gas-phase proton-transfer reaction CoCl2 + HCOOH → Co(HCOO)Cl + HCl by PBE0-D3(BJ)//ωB97X-D3(BJ) (remark: the same calculation in ωB97M-V missed its lab check on transition metals' reaction enthalpies) => enthalpy change of the reaction at 298 K 4.3 kJ mol⁻¹
gas-phase protolysis SiH(N(CH3)2)(OCH3)2 + CH3OH → Si(N(CH3)2)(OCH3)3 + H2 by r²SCAN-D4//ωB97X-D3(BJ) => enthalpy change of the reaction at 298 K -115.9 kJ mol⁻¹
gas-phase proton-transfer reaction TiBr4 + CH3SH → Ti(CH3S)Br3 + HBr by ωB97M-V//ωB97X-D3(BJ) (remark: this method missed its lab check on transition metals' reaction enthalpies) => enthalpy change of the reaction at 298 K 42.6 kJ mol⁻¹, reaction free energy ΔG at 100 °C and 1 bar 41.7 kJ mol⁻¹, reaction free energy ΔG at 200 °C and 1 bar 41.7 kJ mol⁻¹, reaction free energy ΔG at 300 °C and 1 bar 41.7 kJ mol⁻¹, reaction free energy ΔG at 400 °C and 1 bar 41.6 kJ mol⁻¹
gas-phase reaction of CpRu(CO)2Et with BCl3 to give CpRu(CO)2Cl and BCl2CH2CH3 by ωB97M-V//ωB97X-D3(BJ) (remark: not checked against measurements) => enthalpy change of the reaction at 298 K -41.5 kJ mol⁻¹, reaction free energy ΔG at 100 °C and 1 bar -48.5 kJ mol⁻¹, reaction free energy ΔG at 200 °C and 1 bar -50.0 kJ mol⁻¹, reaction free energy ΔG at 300 °C and 1 bar -51.5 kJ mol⁻¹, reaction free energy ΔG at 400 °C and 1 bar -52.9 kJ mol⁻¹
ligand redistribution PtF6(g) + SiCl4(g) → PtClF5(g) + SiCl3F(g) by PW6B95-D3(BJ)//ωB97X-D3(BJ) (remark: not checked against measurements; strong spin-orbit coupling is left out) => enthalpy change of the reaction at 298 K -135.4 kJ mol⁻¹
gas-phase ligand exchange In(CH3)3 + Si(CH3)3(N(CH3)2) → In(N(CH3)2)(CH3)2 + Si(CH3)4 by PW6B95-D3(BJ)//ωB97X-D3(BJ) (remark: not checked against measurements) => enthalpy change of the reaction at 298 K 10.6 kJ mol⁻¹
ligand redistribution RuCl4(g) + SiH2I2(g) → RuCl3I(g) + SiH2ClI(g) by PBE0-D3(BJ)//ωB97X-D3(BJ) (remark: not checked against measurements; a ground state's spin is unsure) => enthalpy change of the reaction at 298 K -50.9 kJ mol⁻¹
the gas-phase ligand exchange Si(CH3)2(OCH3)2 + Al(CH3)3 → Si(CH3)3(OCH3) + Al(CH3O)(CH3)2 by r²SCAN-D4//ωB97X-D3(BJ) (remark: not checked against measurements) => enthalpy change of the reaction at 298 K -27.5 kJ mol⁻¹
ligand redistribution HfCl4(g) + SiF4(g) → HfCl3F(g) + SiClF3(g) by ωB97M-V//ωB97X-D3(BJ) (remark: not checked against measurements) => enthalpy change of the reaction at 298 K 29.7 kJ mol⁻¹, reaction free energy ΔG at 100 °C and 1 bar 19.9 kJ mol⁻¹, reaction free energy ΔG at 200 °C and 1 bar 17.0 kJ mol⁻¹, reaction free energy ΔG at 300 °C and 1 bar 14.0 kJ mol⁻¹, reaction free energy ΔG at 400 °C and 1 bar 10.9 kJ mol⁻¹
gas-phase proton-transfer reaction WBr5 + CH3OH → W(CH3O)Br4 + HBr by PW6B95-D3(BJ)//ωB97X-D3(BJ) (remark: the same calculation in ωB97M-V missed its lab check on transition metals' reaction enthalpies; strong spin-orbit coupling is left out) => enthalpy change of the reaction at 298 K -36.0 kJ mol⁻¹
the gas-phase protolysis RhCp(CO)2 + HBr → RhBr(CO)2 + CpH by PW6B95-D3(BJ)//ωB97X-D3(BJ) (remark: the same calculation in ωB97M-V missed its lab check on transition metals' reaction enthalpies) => enthalpy change of the reaction at 298 K 81.0 kJ mol⁻¹
bimolecular gas-phase abstraction step Cl + SiCl(CH3)3 → SiCl(CH2)(CH3)2 + HCl by PBE0-D3(BJ)//ωB97X-D3(BJ) => enthalpy change of the reaction at 298 K -9.5 kJ mol⁻¹
gas-phase reaction Hf(N(CH3)2)4 + C6H5OH → Hf(OC6H5)(N(CH3)2)3 + HN(CH3)2, second reactant: a molecular model of a phenolic hydroxyl; surface modeled: an oxidised carbon mask, or a resist by PW6B95-D3(BJ)//ωB97X-D3(BJ) (remark: not checked against measurements) => enthalpy change of the reaction at 298 K -80.8 kJ mol⁻¹
ligand redistribution ReF6(g) + BCl3(g) → ReClF5(g) + BCl2F(g) by ωB97M-V//ωB97X-D3(BJ) (remark: not checked against measurements; strong spin-orbit coupling is left out) => enthalpy change of the reaction at 298 K -49.5 kJ mol⁻¹, reaction free energy ΔG at 100 °C and 1 bar -55.9 kJ mol⁻¹, reaction free energy ΔG at 200 °C and 1 bar -57.4 kJ mol⁻¹, reaction free energy ΔG at 300 °C and 1 bar -58.8 kJ mol⁻¹, reaction free energy ΔG at 400 °C and 1 bar -60.1 kJ mol⁻¹
gas-phase proton-transfer reaction Pt(CH2CHCH2)2 + CH3CH2OH → Pt(CH2CHCH2)(CH3CH2O) + CH3CHCH2 by PBE0-D3(BJ)//ωB97X-D3(BJ) (remark: the same calculation in ωB97M-V missed its lab check on transition metals' reaction enthalpies) => enthalpy change of the reaction at 298 K 68.3 kJ mol⁻¹
bimolecular oxidative-addition reaction between Ru(CH2CHCH2)2(g) and CH3CH2I(g) producing Ru(CH2CHCH2)2(C2H5)I(g) by r²SCAN-D4//ωB97X-D3(BJ) (remark: the same calculation in ωB97M-V missed its lab check on transition metals' reaction enthalpies; the path may end in a higher isomer of the product) => enthalpy change of the reaction at 298 K -170.4 kJ mol⁻¹